Formula	Symmetry	System	Functional	Remark	Result
CuMg2V2O8(1 0 1) surface	P21/c	-	r2SCAN+U	-	adsorption energy of NH3 on a metal or metalloid ion -1.36 eV
MgNi4O8(0001) surface	R-3m	-	r2SCAN+U	-	adsorption energy of NH3 on a metal or metalloid ion -1.76 eV
Sr2FeTaO6(0 0 1) surface	P21/c	-	DFT (r2SCAN)	-	adsorption energy of NH3 on a metal or metalloid ion -1.29 eV
Bi4Ta2O11	P-1	(101) surface	DFT (r2SCAN)	-	adsorption energy of NH3 on a metal or metalloid ion -0.76 eV
HfV2O6(1 1 0) surface	P42/mnm	on: cation	r2SCAN+U	-	adsorption energy of NH3 on a metal or metalloid ion -1.29 eV
Gd4Mo4O11(0 1 0) surface	Pbam	-	r2SCAN+U	-	adsorption energy of NH3 on a metal or metalloid ion -1.43 eV
Ba3NiO4(11-20) surface	R-3c	on: cation	DFT (r2SCAN)	with the NH3 split	adsorption energy of NH3 on a metal or metalloid ion -0.97 eV
HfSnO4	P2/c	(010) surface, on: cation	DFT (r2SCAN)	-	adsorption energy of NH3 on a metal or metalloid ion -1.33 eV
rhombohedral SrUO4(01-12) surface	-	-	DFT (r2SCAN)	-	adsorption energy of NH3 on a metal or metalloid ion -0.62 eV
ZnSb2O6(1 0 0) surface	P42/mnm	-	DFT (r2SCAN)	-	adsorption energy of NH3 on a metal or metalloid ion -1.76 eV
V2O3(1 1 1) surface	Ibca	-	r2SCAN+U	-	adsorption energy of NH3 on a metal or metalloid ion -1.10 eV
ZnCo3Fe8O16(0 1 0) surface	Cm	on: cation	r2SCAN+U	-	adsorption energy of NH3 on a metal or metalloid ion -1.70 eV
Sc4V2O9	P-3c1	(01-12) surface	r2SCAN+U	-	adsorption energy of NH3 on a metal or metalloid ion -1.20 eV
LiMnTiO4	C2/c	(001) surface	r2SCAN+U	-	adsorption energy of NH3 on a metal or metalloid ion -0.93 eV
Y3VO6(1 1 1) surface	Ia-3	on: cation	r2SCAN+U	with the NH3 split	adsorption energy of NH3 on a metal or metalloid ion -1.05 eV
HfZr2SnO8	P2	(001) surface, on: cation	DFT (r2SCAN)	-	adsorption energy of NH3 on a metal or metalloid ion -1.51 eV
Sr2GdMoO6(0 0 1) surface	P21/c	on: cation	r2SCAN+U	with the NH3 split	adsorption energy of NH3 on a metal or metalloid ion -1.48 eV
Y2VO5(1 1 0) surface	C2/c	-	r2SCAN+U	-	adsorption energy of NH3 on a metal or metalloid ion -1.17 eV
Sr3V5O12	Ia-3d	(110) surface	r2SCAN+U	with the NH3 split	adsorption energy of NH3 on a metal or metalloid ion -1.59 eV
K2MgMoO2(AsO4)2(1 0 0) surface	P1	on: cation	DFT (r2SCAN)	with the NH3 split	adsorption energy of NH3 on a metal or metalloid ion -2.53 eV
Cu6MoO8(1 1 1) surface	Pm-3	-	DFT (r2SCAN)	-	adsorption energy of NH3 on a metal or metalloid ion -0.91 eV
Ba5Co5O14(1 0 0) surface	C2	-	r2SCAN+U	-	adsorption energy of NH3 on a metal or metalloid ion -0.66 eV
Li3Cd2SbO6	C2/m	(10-1) surface	DFT (r2SCAN)	with the NH3 split	adsorption energy of NH3 on a metal or metalloid ion -0.92 eV; adsorption energy of H2O on a metal or metalloid ion less that of NH3 0.07 eV
Gd5Y3O12(1 1 1) surface	I212121	-	DFT (r2SCAN)	with the NH3 split	adsorption energy of NH3 on a metal or metalloid ion -1.29 eV
Lu2Ru2O7(2 1 1) surface	Fd-3m	on: cation	DFT (r2SCAN)	with the NH3 split	adsorption energy of NH3 on a metal or metalloid ion -2.51 eV
ferropseudobrookite (FeTi2O5)	-	(1 1 0) face	r2SCAN+U	-	adsorption energy of NH3 on a metal or metalloid ion -1.08 eV
CaGa4O7	C2/c	(31-1) surface	DFT (r2SCAN)	-	adsorption energy of NH3 on a metal or metalloid ion -1.50 eV
perovskite SmCrO3(1 0 0) surface	-	on: cation	r2SCAN+U	with the NH3 split	adsorption energy of NH3 on a metal or metalloid ion -1.71 eV
MgZrO3(11-20) surface	R-3	on: cation	DFT (r2SCAN)	-	adsorption energy of NH3 on a metal or metalloid ion -1.74 eV